DFT results

compound & symmetry & system & method & remark & result \\
\hline
Sc4Co3Zn & P4/mmm & - & r²SCAN & - & mean density of states in a window of roughly ±0.4 eV centred on EF 0.507 states/eV per atom; DOS spin polarization near EF 16.29 %; maximum site-projected spin moment 1.190 μ_B \\
(0 1 0)-oriented monoclinic Li₃Tl₂Br₅ surface & C2/m, No. 12 & 6.3 Å thick layer & HISS & - & calculated band gap 4.4 eV \\
tetragonal Sr₂Rh₄Ga₃Sn & P4̄m2, No. 115 & neutral antisite Sn on the Ga sublattice (Sn_Ga) (5-fold site), 30-atom supercell, referenced to the pure elements & BLYP & doubtful: it includes the strain energy of another functional's geometry & defect formation enthalpy ΔHf 0.9 eV \\
HfZr7S4 & P-3m1 & middle pair & MACE-MPA-0 (machine-learned potential) & - & pair association energy (negative favors association) 0.012 eV \\
(112̄0)-oriented hexagonal MgTi₅ surface & P6̄m2, No. 187 & 5.8 Å thick layer & HISS & - & workfunction 3.5 eV \\
rhombohedral MgPtO₃ & R3c, No. 161 & In incorporated on the Mg sublattice (In_Mg), 1 in every 8 substituted & DFT-LDA & doubtful & total magnetic moment per cell 0.000 μ_B; maximum site-projected spin moment 0.000 μ_B \\
orthorhombic SnTe₅ & Cmcm, No. 63 & - & DFT-LDA & doubtful: it includes the strain energy of another functional's geometry & ΔHf 0.1 eV per atom \\
monoclinic TiSn₃S₈ & C2/m, No. 12 & Cr incorporated on the Sn sublattice (Cr_Sn) (site 1 of 2), 1 in every 6 substituted & DFT-LDA & doubtful: the run may have ended in a false, metastable or unconverged electronic or spin state & total magnetic moment per cell 0.000 μ_B; maximum site-projected spin moment 0.000 μ_B \\
tetragonal Mg₂Ag₂In & P4/mbm, No. 127 & - & PET-OMat-S (machine-learned potential) & - & C44 32.71 GPa; Poisson's ratio (Hill) 0.320; aggregate compressional wave velocity VP 3.704 km s⁻¹; transverse sound velocity vt of the polycrystalline aggregate 1.907 km s⁻¹; elastic Debye temperature θD 232.6 K \\
cubic KNaLiRhH₆ & F4̄3m, No. 216 & - & mBEEF & - & electron effective mass 0.66 m0 \\
tetragonal SrBiSe₂F & P4/nmm, No. 129 & - & HISS & - & electron effective mass 0.15 m0 \\
(0 1 0)-oriented monoclinic NbCrTe₅ surface & P2₁/m, No. 11 & 9.6 Å thick layer & TM & - & mean density of states in a window of roughly ±0.2 eV centred on EF 0.429 states/eV per atom; DOS spin polarization near EF 52.01 %; maximum site-projected spin moment 3.139 μ_B \\
orthorhombic Sc₃S₄ & Cmmm, No. 65 & P incorporated on the S sublattice (P_S) (4-fold site), doped with 25% phosphorus & LAK & - & mean density of states in a window of roughly ±0.4 eV centred on EF 0.167 states/eV per atom \\
Fe3Sn & P63/mmc & Mn substituting for Sn, 1 in 6 & HSE & doubtful: the cells may differ in a second way, such as a distortion that only some of them made, so their differences needn't come from the stated change & total magnetic moment per cell 57.09 μ_B; maximum site-projected spin moment 4.147 μ_B \\
SrPb3Ti4O12 & Amm2 & neutral O interstitial, 40-atom cell, from the pure elements & OFR2 & doubtful: it includes the strain energy of another functional's geometry & defect formation enthalpy ΔHf 1.2 eV \\
orthorhombic BaPdZnSb₂ & Cmme, No. 67 & Bi incorporated on the Sb sublattice (Bi_Sb) (4-fold site), 1 in every 12 substituted & r2SCAN+rVV10 & doubtful: it includes the strain energy of another functional's geometry & substitution energy E_sub 0.4 eV \\